Calculated properties

[PBEsol ΔSCF on r²SCAN geometries] cubic yttrium(III) oxide, vacancy–germanium defect pair (V_O–Ge_Y), charge +3, on the Y site with 6 O at 2.25 to 2.33 Å, atom: Y with 5 O at 2.12 to 2.43 Å, 2.5 Å from the defect (remark: such values missed their lab check, which had only other elements): core-level Y 3d binding-energy shift (relative to the same site in the perfect crystal) = 1.10 eV, core-level Y 3d binding-energy shift (relative to the mean over Y's sites in the perfect crystal) = 1.18 eV